DFT results

bare non-crystalline InGaZnO4, F atom (bonded to C; F-C 1.35 Å; one of 5 alike) of intact adsorbed hexafluorobutadiene, coverage 0.86 × 10¹⁴ cm⁻²
functional: PBEsol ΔSCF on r2SCAN+rVV10 geometries
remark: its lab check passed, but had no case like this; one small patch, and a learned potential made the glass; a bond of the surface opens
EB(F 1s) (adsorbate-free surface E_vac = 0, calibrated to one experimental line): 692.44 eV

polar orthorhombic (Pca21) HfO2 with uncompensated vacancies on 3.12% of the O sites, (111) film at -2% biaxial strain, Hf32O62 cell, single domain, axis 1 the long one and 3 along the polarization as counted from fluorite
functional: r2SCAN
remark: not checked against measurements
stress-form piezoelectric constant (e33): -1.84 C/m²
stress-form piezoelectric constant (e31): -1.23 C/m²
stress-form piezoelectric constant (e32): -1.46 C/m²
stress-form piezoelectric constant (e15): -0.12 C/m²
stress-form piezoelectric constant (e24): 0.71 C/m²

gas-phase reaction GeH3(NEtMe) → GeH2(NEtMe) + H
functional: a collision-limit estimate on ωB97M(2)//PBE0-D3(BJ)
remark: not checked against measurements
upper-limit estimate of log10(k∞ / s⁻¹) at T = 200 °C: -20.2
upper-limit estimate of log10(k∞ / s⁻¹) at T = 300 °C: -13.7
upper-limit estimate of log10(k∞ / s⁻¹) at T = 400 °C: -9.2

beta-Si3N4 in P63/m, B on Si's site next to interstitial H, charge -1, spin 1/2, about C1 symmetry
functional: HSE06
remark: this charge is never the stable one
N↑ − N↓ summed over all B atoms: 0.00 electrons
N↑ − N↓ summed over all H atoms: 0.80 electrons
N↑ − N↓ summed over all N atoms: 0.20 electrons
N↑ − N↓ summed over all Si atoms: 0.00 electrons

clean Si(001)-2×1, reaction NH3(g) → NH2* + H* (dissociative adsorption) at the two atoms of one dimer (bare Ge and bare Ge), 2.36 nm² cell
functional: transition-state theory on r2SCAN+rVV10
remark: this method missed its lab check on barriers
log10(rate/s⁻¹) per free site from the gas at 1 Torr, 600 °C: 2.1
log10(rate/s⁻¹) per free site from the gas at 1 Torr, 800 °C: 2.2
log10(rate/s⁻¹) per free site from the gas at 1 Torr, 1000 °C: 2.3

Si(111), with one F on each top Si atom, etch step (*Si)3SiF + Cl(g) → (*Si)2SiClF + *Si• (Cl• breaking the Si-Si back bond), 1.15 nm² cell
functional: rev-vdW-DF2//r2SCAN+rVV10
remark: r2SCAN+rVV10 missed its lab check on barriers; a barrierless path may exist; its electronic state is in doubt; semilocal DFT tends to lower or remove radicals' barriers; the saddle may be that of another motion
barrier height above an intermediate: 0.35 eV
ETS − E_intermediate for the reverse step: 0.36 eV
largest cumulative energy rise between any state and a later one on the reaction pathway: 0.35 eV

cubic diamond (carbon), palladium at a substitutional site, within the relaxation time approximation at 300 K, 1 × 10^20 defects per cm^3, each with charge -1 and 3 unpaired electrons, no scattering by free carriers
functional: HSE06 (partly with r2SCAN force constants) + T-matrix and Boltzmann transport
remark: the same calculation in r2SCAN missed its lab check on dopants that give free carriers; leaves out scattering by the defect's spin or reorientation; from a small supercell, whose images affect the defect strongly
cut-off frequency below which phonon modes account for 50% of the lattice heat conduction: 12 THz
phonon mean free path at 50% cumulative thermal conductivity: 190 nm

α-MoSi2 in I4/mmm, Sb on Mo's site
functional: RPBE
remark: not checked against measurements
relaxation volume ΔV_rel: 16.8 Å3
rate of change of formation energy with (001) in-plane biaxial tensile strain: -374 meV/%
dE_f/dε (uniaxial stress ∥ [100], tensile ε > 0): -141 meV/%

the gas-phase ion-pair formation e⁻ + HfPhCl3 → HfPhCl2⁺ (rearranged) + Cl⁻ + e⁻
functional: B2GP-PLYP-D3(BJ)//ωB97X-D3(BJ)
remark: not checked against measurements
reaction threshold energy from thermochemistry at 0 K: 8.51 eV

amorphous indium gallium zinc oxide with an atomic ratio of In:Ga:Zn = 2:1:2, H atom (neighbours Zn at 1.70 Å (which has 3 O), In at 1.81 Å (5 O), In at 2.44 Å (5 O); nearest O at 2.39 and 2.44 Å) at interstitial H (charge -1; as H on metal; nearest metals Zn at 1.7 Å, In at 1.8 Å, In at 2.4 Å, In at 3.1 Å and Zn at 3.6 Å)
functional: LAK on r2SCAN geometries
remark: such values missed their lab check, which had only other elements; a learned potential made the glass; usually not the lowest form at this charge
²H QCC (C_Q): 0.063 MHz
quadrupole asymmetry parameter η: 0.50

reaction Ru(chd)* + O* → Ru* + cyclo[CH(O)CH2CH2CHCHCH]* on Ru(10-15), chd: 1,3-cyclohexadiene
functional: optB88-vdW//rev-vdW-DF2
remark: the same calculation in rev-vdW-DF2 missed its lab check; the barrier may be too low, as DFT didn't follow the whole path; the barrier may be far too high, as the path may not begin at the reactant's lowest pose; only an estimate, as no saddle converged
barrier height from the separately adsorbed reactants: 1.66 eV

gas-phase reaction Pt(acnac)2 → Pt(acnac) + acnac, acnac: 4-methylamino-3-penten-2-onato
functional: CCSD(T)//PBE0-D3(BJ)
remark: not checked against measurements
bond-breaking enthalpy at 298 K: 485.8 kJ mol⁻¹